loss of O⁻ from SeOF₃ on gas-phase electron attachment to leave neutral SeF₃ / CCSD(T)//ωB97X-D3(BJ) (remark: not checked against measurements) / 0 K thermochemical threshold energy 1.31 eV